Computed values

Formula, Space group, System, Method, Remark, Result
wurtzite AlN co-doped with Mg (8.33% of cation sites) and Hf (8.33% of cation sites), -, "(0001) film at 0% biaxial strain, one quasi-random Al40Mg4Hf4N48 cell", r²SCAN+rVV10, not checked against measurements, "static relative permittivity εr normal to c at constant strain 8.32; εzz (static, z ∥ c) at constant strain 10.76"
a-HfF4, -, "reaction Hf(OCH3)2* + 2 F* → Hf vacancy + HfF2(OCH3)2(g) at a top Hf atom (originally bonded to 6 F), 1.39 nm² cell", HSE06-D3(BJ)//r²SCAN+rVV10, not checked against measurements; one site of one small amorphous model, desorption energy of the volatile etch product 3.39 eV
GaEt3 adsorbed on bare amorphous InGaZnO4, -, "coverage 0.86 per nm², reacted: split into GaC4H10 (on O) and C2H5 (on Ga), 1 Ga-C bond opened", rev-vdW-DF2//r²SCAN+rVV10, "not checked against measurements; one small patch, and a learned potential made the glass; other products may be lower", reactive adsorption energy from the gas (negative if exothermic) -2.56 eV
AuAl, "P2_1/m, no. 11", "randomly distributed Au vacancies, 6.0 per 100 lattice sites, or 12% of the Au sites, atoms at rest, averaged over directions", PBEsol + Kubo-Greenwood, "not checked against measurements; the perfect host distorts too; a cell changed shape, which a film might not allow", residual electrical resistivity 37.0 μΩ cm; specific residual resistivity of the defects ρ0/c 6.2 μΩ cm per % of sites
bare TiN(100) surface, -, "reaction [C6H3N3]H* + RuO4 → [C6H3N3]ORuO2(OH)* at a full inhibitor layer of benzotriazole (bound by benzotriazole → C6H4N3* + ½ H2; 5.0 per nm²), less one molecule per cell,, 1.78 nm² cell", r²SCAN+rVV10, "not checked against measurements; the adsorbed precursor is ionized, so this holds only at about one per cell", energy barrier with respect to the adsorbed state 0.99 eV
amorphous oxide with a metal composition of In:Ga:Zn = 1:3:2, -, "Ga atom (bonded to 4 O; 3.41 Å from the defect) at an O vacancy (charge 0; the missing O was bonded to 2 Ga and 1 Zn; nearest metals Ga at 1.5 Å, Ga at 1.8 Å, Zn at 2.7 Å, Ga at 3.4 Å and Zn at 3.5 Å)", DFT-r2SCAN, such values missed their lab check; a learned potential made the glass, ⁷¹Ga quadrupole coupling constant (C_Q) -12.0 MHz; electric field gradient asymmetry parameter 0.66
a-Ru72B28, -, without spin, DFT-r2SCAN, "not checked against measurements; a learned potential made the glass; rough, from one cell", bulk modulus 310 GPa
clean GaSb(110) with adsorbed HfCl4, -, "coverage 0.63 per nm², intact", r²SCAN+rVV10 in VASP, this method missed its lab check, adsorption energy E_ads (negative = exothermic) -1.00 eV
the reaction cyclo[C(O)CH2CH2CHCHCH2CH2CH]* + O* → cyclo[C(O)CH2CHCHCHCH2CH2CH]* + OH* on Cu(111), -, -, harmonic transition-state theory on r²SCAN+rVV10//rev-vdW-DF2, the same calculation in rev-vdW-DF2 missed its lab check on barriers, "log10 of the site-normalized forward rate constant in s⁻¹ at unit coverages, 200 °C 8.3; log10 of the site-normalized forward rate constant in s⁻¹ at unit coverages, 300 °C 9.0; log10 of the site-normalized forward rate constant in s⁻¹ at unit coverages, 400 °C 9.5; log10 kb (s⁻¹ per site, unit coverages) at 300 °C 4.9"
beta-silicon nitride, -, "calcium dopant on a silicon site, charge -2, no free-carrier scattering, averaged over directions", PBEsol (partly with r²SCAN force constants) + T-matrix and Boltzmann transport, "the same calculation in r2SCAN missed its lab check on dopants that give free carriers; the defect's scattering is probably a little low; rough, as it's largely extrapolated to long waves; this method makes the pure crystal's conductivity far too high", lattice thermal conductivity (LTC) with 1 × 10^21 defects/cm^3 at T = 300 K 15.6 W/mK
gas-phase dissociative ionization e⁻ + SiMe3(nBu) → SiMe2(nBu) + CH3⁺ + 2 e⁻, -, -, r²SCAN-D4//ωB97X-D3(BJ), not checked against measurements, thermodynamic threshold energy at 0 K 13.78 eV
NiAl, Pm-3m, "C trapped at a vacancy of Ni, C next to 1 Ni and 4 Al, including the vacancy's formation, C taken from diamond, removed Ni referred to the pure element", DFT-r2SCAN, not checked against measurements, energy of solution ΔE_sol (ZPE not included) 3.78 eV
"bare Si(100), with buckled dimers (p(2×2))", -, "N atom (in C2H6N; bonded to 2 C, and to Si of the surface) of reacted Sn(NMe2)4 (split into C6H18N3Sn (on Si) and C2H6N (on Si)), coverage 0.85 per nm²", PBEsol ΔSCF on r²SCAN+rVV10 geometries, "its lab check passed, but had no case like this; other products may be lower", "N 1s BE (vs. E_vac of the adsorbate-free surface, one-point calibration to experiment) 403.55 eV"
sapphire (alumina), -, "interstitial arsenic, charge +3, no free-carrier scattering, 1e20 defects/cm³, averaged over directions", r²SCAN + T-matrix and Boltzmann transport, this method missed its lab check on dopants that give free carriers; the defect's scattering is probably a little low, lattice thermal conductivity reduction at 300 K 35 %; increase in thermal resistivity at 300 K 14 m K/kW
amorphous oxide with a metal composition of In:Ga:Zn = 4:1:1, -, "In atom (with a share of the trapped electrons; neighbours O at 2.21, 2.28, 2.32, 2.33 and 2.36 Å; nearest metal Ga at 3.23 Å; 1.97 Å from the defect) at an O vacancy (charge 0; the missing O was bonded to 3 In and 1 Zn; nearest metals In at 1.9 Å, In at 2.0 Å, In at 2.4 Å, Zn at 2.7 Å and Ga at 3.6 Å)", DFT-r2SCAN, a learned potential made the glass; it may ionize in a larger cell, defect-induced increase in the s-electron population of the atom's sphere 0.12
β-gallium oxide, "C2/m, no. 12", "complex of a nitrogen dopant on an oxygen site and the gallium vacancy, charge -1, spin 1/2, on the Ga site with 4 O at a mean 1.84 Å and the O site with 3 Ga at a mean 1.87 Å, about C1 symmetry, nucleus: O with 1 N at 1.34 Å and 1 Ga at 2.05 Å, 1.34 Å from the atom with the most spin", DD-PBE0 on HSE06 geometries, this charge is never the stable one, ¹⁷O isotropic hyperfine coupling constant -27.8 MHz; anisotropic part b of the ¹⁷O hyperfine interaction (A∥ = a_iso + 2b) -44.0 MHz; nuclear quadrupole coupling constant of ¹⁷O -12.0 MHz; net spin within the atom's Voronoi cell 0.247 electrons
amorphous In-Ga-Zn oxide (In:Ga:Zn = 2:1:1), -, "O atom (bonded to 1 Ga and 2 Zn; 3.06 Å from the defect) at interstitial H (charge -1; as H on metal; nearest metals Zn at 1.7 Å, Zn at 1.7 Å, In at 2.5 Å, Ga at 3.0 Å and Zn at 3.2 Å)", HSE06 on r²SCAN geometries, such values missed their lab check; a learned potential made the glass; usually not the lowest form at this charge, NQCC C_Q for ¹⁷O 4.26 MHz
O vacancy with added Cl near the interface of orthorhombic Hf0.5Zr0.5O2(100) on amorphous SiO2, -, 0.7 Å into the orthorhombic Hf0.5Zr0.5O2 from interface 1, DFT-r2SCAN, one site in one model; the same calculation in HSE06 missed its lab check, CTL (+1/0) relative to the o-Hf0.5Zr0.5O2 VBM 4.38 eV
disilicon dinitride oxide (Si2ON2), "Cmc2_1, no. 36", rhodium dopant on a silicon site, DD-RSH-CAM, -, "nearest-neighbour Rh–O distance, charge state -4 2.08 Å; displacement of Rh from the lattice site in charge state -4 0.75 Å"
O-site N in amorphous Ga-Zn mixed oxide ([Ga]:[Zn] = 1:5), -, "at an O site originally bonded to Ga at 1.80 Å, Ga at 1.82 Å, Zn at 1.96 Å", DFT-HSE06, "a learned potential made the glass; not checked against measurements, and a related check on crystals missed; a single hole may be bound too weakly; one site in one model; includes a lasting rearrangement of the glass", transition level ε(1+/0) measured down from the CBM 1.67 eV; transition level ε(1+/0) measured from the VBM 0.91 eV
non-polar orthorhombic (Pbcn) HfO2 with Al on 6.25% of the cation sites and compensating vacancies on 1.56% of the O sites, -, "clamped to the polar phase's (111) plane at +3% biaxial strain, in its own lowest orientation, one quasi-random Hf30Al2O63 cell", r²SCAN+rVV10, -, Al effective coordination number 5.4; average bond length of Al 1.913 Å; Hf effective coordination number 5.8; average bond length of Hf 2.086 Å; O effective coordination number 2.9; average bond length of O 2.073 Å
(2×1)-reconstructed Si0.5Ge0.5(100) with each dimer atom capped by a single H, -, "Br atom (bonded to Hf; one of 4 alike) of intact adsorbed HfBr4, coverage 0.82 per nm²", r²SCAN+rVV10, one random arrangement of the alloy, Br-Hf bond distance 2.47 Å; height relative to the topmost heavy atom of the surface before adsorption 3.7 Å
Cp adsorbed on Ru/Si-terminated CsCl-type RuSi(110), -, -, rev-vdW-DF2, -, net charge of the adsorbed species by Bader analysis -0.69 e; change in work function due to adsorption of one adsorbate per 0.97 nm² -0.82 eV; top harmonic vibrational frequency of the adsorbed species 3120 cm⁻¹
reaction HCOOH* → HCO* + OH* on Ru(0001) precovered with 1.9 (EtCp) per nm², -, 1.59 nm² cell, harmonic transition-state theory on optB88-vdW//rev-vdW-DF2, the same calculation in rev-vdW-DF2 missed its lab check on clean surfaces' barriers; an adsorbed state may be short-lived, "log10 kb (s⁻¹ per site, unit coverages) at 300 °C 6.8"